DFT results

formula & space group & case & theory & remark & result \\
\hline
monoclinic HfO2 & P21/c & S on O's site next to Ti on Hf's site, charge -2, spin 1, on the O site with 3 Hf at a mean 2.08 Å, about C1 symmetry, nucleus: O with 3 Hf at 2.10 to 2.19 Å and 1 Ti at 2.28 Å, 2.28 Å from the atom with the most spin & PBEsol on HSE06 geometries & the sign means little, as η is near 1 & quadrupole coupling eQVzz/h of ¹⁷O -0.86 MHz \\
baddeleyite (ZrO$_{2}$) & - & defect pair of substitutional Ca on the Zr site and a missing O atom, charge +1, spin 1/2, on the O site with 3 Zr at a mean 2.09 Å, about C1 symmetry, nucleus: O with 2 Zr at 1.98 to 2.08 Å and 1 Ca at 2.27 Å, 2.83 Å from the atom with the most spin & r2SCAN on HSE06 geometries & this charge is never the stable one & quadrupole coupling eQVzz/h of ¹⁷O 1.53 MHz; net spin on the atom (in its Voronoi cell) 0.048 electrons \\
θ-Al$_{2}$O$_{3}$ & C2/m & defect pair of substitutional Ga on the Al site and substitutional Hf on the Al site, charge 0, spin 1/2, on the Al site with 4 O at a mean 1.77 Å and the Al site with 6 O at a mean 1.93 Å, about C1 symmetry, nucleus: O with 2 Al at 1.76 to 1.80 Å and 1 Ga at 1.87 Å, 3.24 Å from the atom with the most spin & r2SCAN on HSE06 geometries & this charge is never the stable one & quadrupole coupling eQVzz/h of ¹⁷O 4.10 MHz; net spin on the atom (in its Voronoi cell) 0.116 electrons \\
hafnium zirconium oxide HfZrO$_{4}$ & Pc & defect pair of substitutional F on the O site and substitutional La on the Zr site, polar orthorhombic phase, Hf and Zr in alternate (001) planes, charge +1, spin 1/2, on the O site with 2 Hf and 1 Zr at a mean 2.11 Å, about C1 symmetry, nucleus: O with 1 O at 2.07 Å, 1 Hf at 2.09 Å, 1 Zr at 2.12 Å and 1 La at 2.32 Å, with the most spin & r2SCAN on HSE06 geometries & a lower, rearranged state exists & quadrupole coupling eQVzz/h of ¹⁷O -8.05 MHz; net spin on the atom (in its Voronoi cell) 0.489 electrons \\
magnesium oxide MgO & - & substitutional Pt on the Mg site, charge -1, spin 1/2, about D4h symmetry, nucleus: O with 5 Mg at 1.99 to 2.13 Å and 1 Pt at 2.25 Å, 2.25 Å from the atom with the most spin, mean of 4 alike & r2SCAN on HSE06 geometries & - & quadrupole coupling eQVzz/h of ¹⁷O -2.50 MHz; net spin on the atom (in its Voronoi cell) 0.075 electrons \\
beta-Ga$_{2}$O$_{3}$ & - & defect pair of substitutional Mg on the Ga site and a Ga self-interstitial, charge +1, spin 1/2, on the Ga site with 6 O at a mean 2.00 Å, about C1 symmetry, nucleus: O with 3 Ga at 1.82 to 1.84 Å, 1.82 Å from the atom with the most spin & r2SCAN on HSE06 geometries & this charge is never the stable one & quadrupole coupling eQVzz/h of ¹⁷O 6.09 MHz; net spin on the atom (in its Voronoi cell) 0.055 electrons \\